Q: What does HSE06 ΔSCF on r2SCAN+rVV10 geometries give for an F atom (bonded to 2 Hf of the surface) of reacted ClF3 (split into ClF (with no bond to the surface) and 2 × F (on Hf)) on non-crystalline HfO2 carrying 6.7 OH per nm² of surface (coverage 0.84 per nm²) (remark: not checked against measurements; one small patch, and a learned potential made the glass; other products may be lower)?
A: The F 1s core-level shift vs. the mean of the non-equivalent Cl-bonded F sites in gaseous ClF3 is -4.27 eV.

Task: estimate the rev-vdW-DF2 result for gaseous Ir(C16H27)(C2H4)2 (C16H27 has SMILES Cc1c(C(C)C)c(C(C)C)[c-](C)c1C(C)C) (from the crystal with space group P21/c, 4 formula units per primitive cell, hypothetical packing copied from the Rh analogue).
Answer: permanent dipole moment 2.62 D and Ir-C bond length (avg.) 2.200 Å

Q: What does B3LYP-D4/C-PCM with 12 explicit outer waters give for aqueous [Mn(OH)3(H2O)3] (octahedral, quintet)?
A: The mean Mn–OH bond distance is 1.898 Å, the average Mn–O distance to the coordinated water molecules is 2.269 Å, the mean count of donated hydrogen bonds to outer-sphere water is 9 and the average number of hydrogen bonds accepted from outer-sphere water molecules is 5.5.

Q: What does rev-vdW-DF2//r2SCAN+rVV10 give for a full inhibitor layer of acetic acid (bound by AcOH → C2H3O* + O* + ½ H2) on bare Mo(110) (1.54 nm² cell, 3.9 molecules per nm²) (remark: r2SCAN+rVV10 missed its lab check on layers' densities and losses; the first product reacted further)?
A: The average reaction energy per molecule is -3.22 eV and the reaction energy of putting back the most weakly held molecule is -2.67 eV.

Task: estimate the GGA-PBEsol result for randomly located oxygen interstitial defects (O_i) in AlTi [P4/mmm, #123] (11.8 per 100 lattice sites).
Answer: RMS atomic displacement from lattice sites 0.13 Å, largest principal strain against the perfect crystal at equal volume (in any cell, uncertain by up to 2 points) 1.4 %, mean coordination number (CN) of an interstitial with Al atoms 1.2 and mean coordination number (CN) of an interstitial with Ti atoms 4

Task: estimate the r2SCAN + Boltzmann transport with a constant relaxation time result for Ca6Cu2Sn7 [C2/m, #12] (r2SCAN structure, axes b < c < a) (remark: this method missed its lab check on Hall coefficients for a constant mean free path; so anisotropic that a polycrystal's value can lie far from the mean).
Answer: ordinary Hall effect (OHE) coefficient averaged over orientations at 295 K (weak field, negative for electrons) 6.43 ×10⁻¹⁰ m³/C

Task: estimate the r²SCAN result for an O atom (neighbours Zn at 1.89 Å (which has 4 O), Zn at 1.90 Å (4 O), In at 2.06 Å (5 O); 2.43 Å from the defect) at interstitial H (charge 0; as H on metal; nearest metals Zn at 1.8 Å, In at 2.1 Å, In at 2.7 Å, Ga at 3.2 Å and In at 3.5 Å) in a-InGaZnO4 (cooling rate 270 K/ps) (remark: a learned potential made the glass; the structure isn't a minimum in HSE06; this form is never the stable one in HSE06).
Answer: atomic s spin population ρs in the PAW sphere 0.004 electrons and np↑ − np↓ within the atomic PAW sphere 0.119 electrons

Q: What does GGA-PBEsol give for wurtzite Al0.75Sc0.25N alloyed with Y at 16.7% of the cation sites ((0001) film at 0% biaxial strain, one quasi-random Al28Sc12Y8N48 cell, lowest unconstrained path found for polarization reversal in 48 formula units) (remark: not checked against measurements)?
A: The barrier height for polarization switching is 47.3 meV per formula unit.

Q: What does ωB97M-V//ωB97X-D3(BJ) give for the gas-phase dissociation AlF3(thf)⁺ (in loosely held pieces) → AlF3 + THF⁺ (thf: tetrahydrofuran) (remark: not checked against measurements)?
A: The E_diss at 0 K is 0.30 eV.

Q: What does HSE06 on r2SCAN+rVV10 geometries give for bilayer PtSe2 stacked AbC AcB with one layer rotated in plane by 180° (under a vertical pressure of 8 GPa, sites lettered from the bottom, anions in capitals) (remark: not checked against measurements)?
A: The average electrostatic potential at the top-layer atoms relative to the bottom-layer atoms is 155.9 mV.

Q: What does ωB97M-V//ωB97X-D3(BJ) give for the electron-induced loss of a singly charged fluorine cation from gas-phase XeF4 leaving neutral XeF3 and 2 free electrons (remark: not checked against measurements)?
A: The thermodynamic threshold (T = 0 K) is 19.58 eV.

Q: What does r2SCAN+rVV10//PBE0-D3(BJ) give for the gas-phase reaction Al(C2H5)Br2 → Al(C2H5)Br + Br (remark: not checked against measurements)?
A: The reaction enthalpy at 298 K is 418.7 kJ mol⁻¹.

Q: What does LAK give for an O vacancy in a stack of orthorhombic Hf0.5Zr0.5O2 sandwiched between TiN(111) electrodes with an O excess of 5.6 nm⁻² (3.9 Å from the electrode's outer plane at interface 1, in the orthorhombic Hf0.5Zr0.5O2, at a site bonded to 2 Hf + 1 Zr, 6.3×10¹³ per cm²) (remark: one site in one model; not checked against measurements)?
A: The formation energy at the Fermi energy of the electrode, using the O2 molecule as the chemical potential reference is 5.89 eV, the reaction energy for O scavenging from this site by the electrode, interstitial incorporation in its interior (negative = exothermic) is 7.36 eV, the gettering energy of this site's O at pre-existing N vacancies in the electrode (negative = favorable) is 1.05 eV and the ΔE_seg of O from this site to the nearer interface (negative = favourable) is 1.36 eV.

Q: What does LAK give for Al3Zr4 [P6/mmm, #191] (remark: not checked against measurements)?
A: The SF, summed over both spins is 16.6 Å⁻², the ⟨vF⟩ is 5.68 ×10⁵ m/s and the density of states at the Fermi level is 0.402 states/(eV atom).

Task: estimate the ωB97M-V//ωB97X-D3(BJ) result for gaseous HfCl(NH2) (name: amidochlorohafnium) (remark: not checked against measurements).
Answer: E(neutral) − E(anion) at the anion's equilibrium geometry 0.79 eV

Task: estimate the r2SCAN on r2SCAN+rVV10 geometries result for the adsorbed product of the step MoO2Cl* → MoO2* + Cl* (earlier: MoO2Cl2 dissociates at its bond to Cl) on bare Ru(0001) surface (coverage 0.99 per nm²) (remark: the product may have lower forms).
Answer: work function of the adsorbate-covered surface 5.60 eV

Q: What does BEEF-vdW on rev-vdW-DF2 geometries give for an ordered monolayer of the alkyne C14H26 (Si-H* + R-C≡CH → Si-CH=CHR*, R = dodecyl) on (111) face of Si with one Si–H bond per top-layer atom (5.21 molecules per nm², 2 per cell) (remark: not checked against measurements)?
A: The reaction energy per molecule relative to the uncoated surface and gas-phase molecules (negative = favorable) is -1.45 eV.

Task: estimate the transition-state theory on rev-vdW-DF2//r2SCAN+rVV10 result for the reaction [C4H9S]* + Ru(chd)(CO)3 → [C4H9S]Ru(chd)(CO)2* + CO (Ru(chd)(CO)3 = tricarbonyl(1,3-cyclohexadiene)ruthenium) at a full inhibitor layer of butanethiol (bound by BuSH → C4H9S* + ½ H2; 5.6 per nm²), less one molecule per cell, on clean TiN(100) surface (1.78 nm² cell, gas at 10 Pa) (remark: not checked against measurements; a higher saddle may lie on the way; an unconfirmed saddle; the reference layer relaxed to a lower form; with estimated vibrations).
Answer: log10 k_fwd (k_fwd in s⁻¹, adsorbed reactant) at 250 °C -16.0

Task: estimate the LAK on r2SCAN geometries result for an O atom (bonded to 3 In and 1 Ga; 3.60 Å from the defect) at an O vacancy holding two H (charge +2; as one H on metal and a hydroxyl; the missing O was bonded to 1 In and 2 Ga; nearest metals In at 2.0 Å, Ga at 2.2 Å, Ga at 2.2 Å, Ga at 3.2 Å and In at 3.3 Å) in indium gallium oxide (amorphous, 1 In per 1 Ga) (remark: such values missed their lab check; a learned potential made the glass; the structure isn't a minimum in HSE06).
Answer: NQCC C_Q for ¹⁷O 2.57 MHz

Task: estimate the ωB97M-V//ωB97X-D3(BJ) result for the gas-phase dissociation Si(SiMe3)Cl3⁻ → Si(SiMe3)Cl2 + Cl⁻ (remark: not checked against measurements).
Answer: E_diss at 0 K 1.48 eV

Q: What does scalar-relativistic LDA give for the Li + Te system (two neutral atoms in free space) (lowest electronic state found, relative to the separate atoms) (remark: not checked against measurements)?
A: The pair potential V(r) at r = 0.35 Å is 908.3 eV, the pair potential V(r) at r = 0.4 Å is 651.3 eV, the pair potential V(r) at r = 0.45 Å is 483.8 eV, the pair potential V(r) at r = 0.5 Å is 368.6 eV, the pair potential V(r) at r = 0.6 Å is 221.2 eV and the pair potential V(r) at r = 0.7 Å is 134.5 eV.

Q: What does r²SCAN give for Si-doped tetragonal Hf0.5Zr0.5O2 (P42/nmc) with 6.25% of the cation sites substituted (clamped to the polar phase's (001) plane at -2% biaxial strain, in its own lowest orientation, one quasi-random Hf15Zr15Si2O64 cell) (remark: not checked against measurements; the tetragonal cell is distorted, and is tetragonal only on average)?
A: The short lattice constant of the pseudocubic cell is 4.934 Å, the intermediate edge length of the pseudocubic cell is 5.213 Å and the longest edge of the pseudocubic cell is 5.251 Å.

Task: estimate the HSE06 on r2SCAN+rVV10 geometries result for zinc blende Al0.67Sc0.33N with Zn on 4.17% of the cation sites and Ti on 4.17% of the cation sites (stress-free, one quasi-random Al28Sc16Ti2Zn2N48 cell) (remark: this method missed its lab check).
Answer: computed band-gap energy (counting any defect levels) 3.3 eV

Q: What does rev-vdW-DF2 give for the reaction Rh(acac)(cod)* → Rh(cyclo[CH2CH2CHCHCH2CHCHCH])(acac)* + H* on Rh(111) precovered with 0.6 acac per nm² (1.57 nm² cell, acac: acetylacetonate, cod: 1,5-cyclooctadiene)?
A: The breaking C-H bond distance at the TS is 1.18 Å, the magnitude of the imaginary frequency at the transition state in the rigid-slab approximation is 249 1/cm, the total net Bader charge of the adsorbed species in the TS geometry is -0.21 e and the E_ZPE(TS) − E_ZPE(IS) is -0.12 eV.

Task: estimate the r2SCAN-D4//ωB97X-D3(BJ) result for the gas-phase dissociative electron attachment e⁻ + Ru(allyl)2 → Ru(allyl) + allyl⁻ (remark: not checked against measurements; a ground state's spin is unsure).
Answer: thermodynamic threshold (T = 0 K) 2.81 eV

Q: What does PW6B95-D3(BJ)//ωB97X-D3(BJ) give for the gas-phase reaction HN(CH3)2 + cyclo[OSiH2OSiH2] → CH3N(CH3)SiH2OSiH2OH (second reactant: a molecular model of a siloxane ring of two Si; surface modeled: silica) (remark: not checked against measurements)?
A: The enthalpy of the singlet transition state relative to the separated reactants at 298 K is 8.9 kJ mol⁻¹.

Task: estimate the rev-vdW-DF2//r2SCAN+rVV10 result for AlMe2Cl adsorbed on bare monoclinic WO3(001) (coverage 0.92 per nm², intact) (remark: not checked against measurements; at best metastable, as a reacted form is lower in r2SCAN+rVV10).
Answer: adsorption energy relative to half a free dimethylaluminium chloride molecule, [AlMe2Cl]2 -0.90 eV

Task: estimate the ωB97M-V//ωB97X-D3(BJ) result for removal of a neutral OH fragment from PO(OH)2⁺ in vacuum to leave PO(OH)⁺ (remark: not checked against measurements).
Answer: E_diss at 0 K 5.21 eV

Task: estimate the r2SCAN+rVV10 result for wurtzite-structure AlN with 6.25% cation-site occupancy by zirconium and 2.08% charge-compensating metal-site vacancies ((0001) film at -2% biaxial strain, one quasi-random Al44Zr3N48 cell).
Answer: average Bader charge per Al atom 2.50 e, average Bader charge per Zr atom 2.29 e and average Bader charge per N atom -2.44 e

Task: estimate the r2SCAN+rVV10 on rescaled r2SCAN geometries result for Cl bound to the Al vacancy in AlRu [Pm-3m, #221] (Cl next to 8 Ru and 6 Al) (remark: not checked against measurements; the lone vacancy reconstructs, with one Ru atom moved from its own site to a site of Al).
Answer: interstitial Cl–vacancy binding energy without zero-point correction (positive = attractive) 4.35 eV and Cl–vacancy binding energy (relative to interstitial Cl, positive for attraction, with r2SCAN ZPE correction) 4.40 eV

Task: estimate the transition-state theory on r2SCAN+rVV10 result for the reaction C3H7Cl2Si* + H2 → C3H8Cl2Si + H* at a full inhibitor layer of trichloro(propyl)silane (bound by Si(nPr)Cl3 + H* → SiC3H7Cl2* + HCl; 2.7 per nm²) on non-crystalline Al2O3 with 7.2 surface OH groups per square nanometer (1.11 nm² cell, gas at 10 Pa) (remark: this method missed its lab check on layers' densities and losses; a higher saddle may lie on the way; one patch of a glass that a learned potential made; other bonds change too; the slab has a lower form).
Answer: Arrhenius Ea of the reaction from the adsorbed state at 250 °C 2.07 eV, log10 of the prefactor of the reaction from the adsorbed state in s⁻¹ at 250 °C 10.1, log10 k_fwd (k_fwd in s⁻¹, adsorbed reactant) at 250 °C -9.8, log10(k_−1/s⁻¹) for the reverse step at 250 °C 6.5 and log10 of the probability of reaction per gas-surface collision at 250 °C -22.2

Task: estimate the DD-RSH-CAM result for an interstitial Cu atom in alpha-BeO (remark: a lower state may be missing; the carriers may be the host's own; less sure for a partly filled d or f shell; a charge may not be stable; the host's gap may be too wide; this method missed its lab check).
Answer: (3+/2+) triple donor level above the valence band 1.06 eV and (3+/2+) triple donor level below the conduction band 10.61 eV